DFT results

Task: estimate the r2SCAN result for the GaAgLa₆ (100) surface in I4/mmm, no. 139 (5.3 Å slab).
Answer: surface energy per unit area 0.7 J/m²

Task: estimate the WC result for RuB2 in Pmmn.
Answer: DOS near E_F (about ±0.2 eV) 0.214 states/eV per atom

Task: estimate the HSEsol result for InSbO₃ in R3̄, no. 148 (remark: doubtful).
Answer: directionally averaged hole effective mass (harmonic mean) 1.591 m0

Q: What does PET-OMAD-S (machine-learned potential) give for the HgPdLa (101̄0) surface in P6̄2m, no. 189 (20.0 Å slab)?
A: The surface energy per unit area is 1.0 J/m².

Task: estimate the HSE06 result for Ga incorporated on the Fe sublattice in FeNa₂Se₂ in Ibam, no. 72 (1 out of 6) (remark: not the ground state).
Answer: calculated widest gap in the density of states around E_F 1.454 eV, calculated HOMO-LUMO gap 1.454 eV, total spin magnetic moment of the cell 19 μB and largest on-site spin moment 3.446 μB

Task: estimate the PBEsol result for the Hg₂U (101̄0) surface in P6/mmm, no. 191 (4.4 Å slab).
Answer: surface energy per unit area 1.1 J/m²

Task: estimate the optPBE-vdW result for a (101) slab of Al₄AuPd (~14 Å thick ({111} of the parent cubic lattice), outermost Al replaced by Sn).
Answer: DOS near E_F (about ±0.2 eV) 0.456 states/eV per atom

Q: What does PBEsol give for Pd₅NiTi₂ in I4/mmm, no. 139?
A: The ΔE_f is -0.6 eV per atom.

Task: estimate the PBEsol result for As incorporated on the P sublattice in lacroixite (AlNaPO₄F) (1 out of 4).
Answer: substitution energy 3.9 eV

Task: estimate the PET-OMat-S (machine-learned potential) result for BeNa2SiSe4 in I-4 (remark: doubtful: the cell is unstable against strain in DFT).
Answer: second-order elastic constant C44 22.39 GPa, Poisson's ratio (Voigt–Reuss–Hill average) 0.342, polycrystalline longitudinal elastic wave velocity v_l 3.786 km s⁻¹, transverse wave speed c_T in a polycrystalline solid 1.856 km s⁻¹ and Debye temperature from elastic constants 214.5 K

Q: What does HSE12s+SOC give for the Cu₄Ni₂Y (101) surface in I4/mmm, no. 139 (3.8 Å slab)?
A: The work function φ is 4.5 eV.

Task: estimate the HSE06 result for Al incorporated on the Ge sublattice in MnYGeO₅ in P1̄, no. 2 (1 out of 4).
Answer: lattice parameter a 5.430 Å, cell length b 5.608 Å, lattice parameter c 6.869 Å, mean dopant–neighbour distance over the 4 closest atoms 1.761 Å and lattice volume change on a per-atom basis -2.038 %

Task: estimate the r2SCAN result for Ni substituting for Si in SrSiO3 in Pm-3m (1 in 8).
Answer: substitution energy 6.2 eV

Task: estimate the DD-RSH-CAM result for SnPb₅S₂Te₄ in Pm, no. 6.
Answer: calculated widest gap in the density of states around E_F 0.637 eV and calculated HOMO-LUMO gap 0.637 eV

Task: estimate the HSEsol result for a neutral Al-on-Ni antisite in MgRuNiAl in F-43m (32-atom cell).
Answer: DOS near E_F (about ±0.4 eV) 0.213 states/eV per atom

Q: What does r2SCAN+rVV10 give for the CaCO₃ (001) surface in P1̄, no. 2 (6.2 Å slab) (remark: doubtful)?
A: The electron affinity (EA) is 1.0 eV.

Task: estimate the r2SCAN result for a neutral H interstitial defect in VF₃ in Pm3̄m, no. 221 (supercell of 32 atoms, under fluorine-rich conditions) (remark: doubtful).
Answer: formation energy 2.3 eV

Q: What does HSE06 give for Y incorporated on the Sc sublattice (5-fold site) in Zn₂Sc₂O₅ in R3m, no. 160 (1 out of 8)?
A: The calculated widest gap in the density of states around E_F is 4.052 eV and the calculated HOMO-LUMO gap is 4.052 eV.

Task: estimate the vdW-DF2 result for the Al₂Zr₃ (100) surface in P4₂/mnm, no. 136 (3.8 Å slab) (remark: doubtful: it includes the strain energy of another functional's geometry).
Answer: surface energy per unit area 1.6 J/m²

Q: What does r2SCAN give for the CuAgS (100) surface in Pnma, no. 62 (15.9 Å slab)?
A: The electron affinity (EA) is 2.9 eV.

Q: What does evGW0@r2SCAN give for CdI2-type NiO₂?
A: The calculated widest gap in the density of states around E_F is 2.371 eV and the calculated HOMO-LUMO gap is 2.371 eV.

Q: What does optB88-vdW give for Lu₂MgGe₂ in P4/mbm, no. 127 (remark: doubtful: it includes the strain energy of another functional's geometry)?
A: The ΔE_f is -0.6 eV per atom.

Q: What does PBEsol+U give for CuAsO₄ in I4₁md, no. 109 (remark: doubtful: the gap is so narrow that the bands may be inverted)?
A: The effective mass of electrons is 1.16 m0.

Task: estimate the HISS result for PtPd₃Si₈ in C2/m, no. 12 (remark: doubtful: the k-mesh, or the interpolation on it, may be too coarse).
Answer: DOS near E_F (about ±0.4 eV) 0.248 states/eV per atom

Task: estimate the SCAN+rVV10 result for Al₃FeSc₄ in P4/mmm, no. 123 (remark: doubtful: it includes the strain energy of another functional's geometry).
Answer: ΔE_f -0.4 eV per atom

Q: What does OFR2 give for Al₅Cu₅Ag₂ in P3m1, no. 156?
A: The DOS near E_F (about ±0.4 eV) is 0.327 states/eV per atom.

Q: What does PBEsol give for the GaCoIrSc (110) surface in F4̄3m, no. 216 (10.7 Å slab)?
A: The DOS near E_F (about ±0.2 eV) is 0.588 states/eV per atom and the largest on-site spin moment is 0.378 μB.

Task: estimate the r2SCAN+rVV10 result for the (110) surface of TaMnFeSn in F-43m (8.6 Å film).
Answer: magnetic moment 1.2 Bohr magnetons per atom

Q: What does GAM give for WVS3Se in P3m1?
A: The DOS near E_F (about ±0.4 eV) is 0.218 states/eV per atom, the spin polarization near the Fermi level is -46.93 % and the largest on-site spin moment is 1.024 μB.

Q: What does r2SCAN give for LaScNi2Ga2 in P-3m1?
A: The V/N is 18 Å3/atom.

Q: What does HSE06 give for Pt₄Ti₄GeSi₃ in I4̄2m, no. 121?
A: The calculated widest gap in the density of states around E_F is 1.665 eV and the calculated HOMO-LUMO gap is 1.665 eV.

Task: estimate the LDA result for Au incorporated on the Ag sublattice in AgNi₃Ca₂Sb₄ in P4̄m2, no. 115 (1 out of 4).
Answer: DOS near E_F (about ±0.4 eV) 0.474 states/eV per atom